Computed values

- ZnHgSSe (R3m, rhombohedral), +1% biaxial strain in (0001), no Poisson relaxation: GGA-PBEsol avg. NN distance r$_{NN}$ 2.418 Å, shortest Hg–neighbor distance in the first coordination shell 2.551 Å, maximum distance from Hg to its first-shell neighbors 2.648 Å
- TiSSe (P3m1, trigonal): LDA average volume per atom 19 Å^3/atom
- K$_3$Cr$_2$Co$_2$O$_8$ (Pmmn, orthorhombic): r²SCAN net magnetic moment μ 0.0 μB/atom
- NbInS$_2$ (P$\bar{6}$m2, hexagonal): GGA-PBEsol lattice parameter a 3.279 Å, length of lattice vector c 8.641 Å, mass density 5.611 g/cm³, avg. NN distance r$_{NN}$ 2.529 Å
- CrNaO$_2$ (R$\bar{3}$m, rhombohedral), P = 10 GPa: PET-OMat-S (machine-learned potential) average volume per atom 12 Å^3/atom
- BAs (P6$_3$/mmc, hexagonal): PET-OMAD-S (machine-learned potential) energy relative to zinc blende 963.1 meV per atom
- Li$_2$GeMoO$_6$ (R$\bar{3}$, rhombohedral): GGA-PBEsol (remark: doubtful) m$_e$* 1.24 mₑ
- CdHgZnS$_3$ (P3m1, trigonal), under +4.5% shear between [1$\bar{1}$00] and [11$\bar{2}$0]: Stillinger-Weber (force field) energy relative to the unstrained structure 5.427 meV per atom, tangential stress 1.667 GPa
- Mg$_2$CdGe$_3$O$_6$ (Cm, monoclinic), P = 9 GPa: PET-OMAD-S (machine-learned potential) average volume per atom 12 Å^3/atom
- Pb3Hf2TiO9 (Pm): GGA-PBEsol m$_h$* (harmonic average over directions) 0.540 mₑ
- Mg$_2$SnGeO$_6$ (R3, rhombohedral): GGA-PBE formation energy from the elements -2.1 eV/atom
- AsTe (Fm$\bar{3}$m, cubic), (001) plane strained biaxially by +0.5%: GGA-PBEsol DOS within ~0.2 eV of E$_F$ 0.527 states/eV per atom, Fermi-surface average of v$_F$ 15.03 10⁵ m/s, energy relative to the unstrained structure 0.589 meV per atom, mean in-plane normal stress in the tension-positive convention 0.827 GPa